When the strontium rhodium phosphide Sr$_{2}$Rh$_{12}$P$_{7}$ in P$\bar{3}$, #147 is calculated with DFT (r2SCAN), the formation energy from the elements is -0.90 eV per atom. We ran DFT (r2SCAN) on the Hf-Fe-Co-Ga compound HfFe$_{3}$Co$_{8}$Ga$_{4}$ in R$\bar{3}$m, #166 and found that its formation energy from the elements is -0.27 eV per atom. When CaHf(PO$_{4}$)$_{2}$ in P$\bar{3}$m1, #164 is calculated with DFT (r2SCAN), the formation energy from the elements is -3.01 eV per atom. We ran DFT (r2SCAN) on the Zr-Mn-Ni compound ZrMnNi$_{4}$ in F$\bar{4}$3m, #216 and found that its formation energy from the elements is -0.40 eV per atom. We ran r²SCAN+rVV10 on KCd$_{3}$Cl$_{7}$·4H$_{2}$O in P2$_{1}$/m, #11 and found that its formation energy from the elements is -1.33 eV per atom. When the Y-Pd-Cu-Sn compound YPdCuSn$_{2}$ in I$\bar{4}$m2, #119 is calculated with DFT (r2SCAN), the formation energy from the elements is -0.52 eV per atom. When the calcium palladium gold arsenide Ca$_{2}$PdAuAs$_{2}$ in P$\bar{6}$m2, #187 is calculated with DFT (r2SCAN), the formation energy from the elements is -1.03 eV per atom. We ran DFT (r2SCAN) on Heusler Ru$_{2}$HfAl and found that its formation energy from the elements is -0.79 eV per atom. When the titanium niobium silicide Ti$_{3}$Nb$_{2}$Si$_{4}$ in P2$_{1}$/c, #14 is calculated with DFT (r2SCAN), the formation energy from the elements is -0.82 eV per atom. We ran DFT (r2SCAN) on the Ti-Pd-Cu compound Ti$_{6}$Pd$_{5}$Cu in Immm, #71 and found that its formation energy from the elements is -0.46 eV per atom. When the Ba-Zn-Sn compound Ba$_{2}$ZnSn in Fm$\bar{3}$m, #225 is calculated with DFT (r2SCAN), the formation energy from the elements is -0.53 eV per atom. We ran r²SCAN+rVV10 on AgMg2GaTe4 in I-42m and found that its formation energy from the elements is -0.65 eV per atom. We ran DFT (r2SCAN) on CuPtAsSe2 in Cmc21 and found that its formation energy from the elements is -0.41 eV per atom. We ran DFT (r2SCAN) on BaLaAg10 in Pmmm and found that its formation energy from the elements is -0.16 eV per atom. We ran DFT (r2SCAN) on the La-Rh-Bi compound LaRh$_{2}$Bi in Pnma, #62 and found that its formation energy from the elements is -0.58 eV per atom. We ran DFT (r2SCAN) on the calcium scandium iridium phosphide Ca$_{2}$ScIr$_{7}$P$_{3}$ in Cm, #8 and found that its formation energy from the elements is -0.87 eV per atom. We ran DFT (r2SCAN) on the Nb-Zn compound Nb$_{3}$Zn in Pm$\bar{3}$n, #223 and found that its formation energy from the elements is -0.02 eV per atom. We ran DFT (r2SCAN) on Sr8CuZn2 in P-1 and found that its formation energy from the elements is -0.01 eV per atom. When C$_{32}$H$_{26}$CoF$_{6}$N$_{2}$O$_{6}$ in P$\bar{1}$, #2 is calculated with r²SCAN+rVV10, the formation energy from the elements is -0.36 eV per atom. We ran DFT (r2SCAN) on the V-Mn-Ni compound V$_{6}$MnNi in Pm$\bar{3}$, #200 and found that its formation energy from the elements is -0.12 eV per atom. We ran DFT (r2SCAN) on the Ba-Cd-Tl compound Ba$_{4}$Cd$_{3}$Tl in I4/mmm, #139 and found that its formation energy from the elements is -0.39 eV per atom. We ran r²SCAN+rVV10 on the potassium technetium chloride KTcCl$_{3}$ in C2/c, #15 and found that its formation energy from the elements is -1.48 eV per atom. We ran DFT (r2SCAN) on the lanthanum silver gallium germanide La$_{3}$AgGa$_{3}$Ge$_{2}$ in P$\bar{6}$2m, #189 and found that its formation energy from the elements is -0.67 eV per atom. We ran DFT (r2SCAN) on the La-Ni-Ga compound La$_{2}$NiGa$_{3}$ in Cm, #8 and found that its formation energy from the elements is -0.63 eV per atom. When U2Co2Sn in P4/mbm is calculated with DFT (r2SCAN), the formation energy from the elements is -0.14 eV per atom. We ran DFT (r2SCAN) on Ta2Cr4Al3C3 in C2/c and found that its formation energy from the elements is -0.31 eV per atom. We ran DFT (r2SCAN) on Ru4Zn2SnGe in P4/mmm and found that its formation energy from the elements is -0.10 eV per atom. We ran DFT (r2SCAN) on ScGaAl in P-6m2 and found that its formation energy from the elements is -0.58 eV per atom. We ran DFT (r2SCAN) on YRhPdGe2 in I-4m2 and found that its formation energy from the elements is -0.86 eV per atom. We ran DFT (r2SCAN) on monoclinic Ba₂BiIr₃O₁₂ in C2/m and found that its formation energy from the elements is -1.41 eV per atom. We ran DFT (r2SCAN) on Ba7Ge(BO3)6 in R-3 and found that its formation energy from the elements is -2.90 eV per atom. We ran DFT (r2SCAN) on orthorhombic Y(CO$_{3}$)(OH) and found that its formation energy from the elements is -2.34 eV per atom.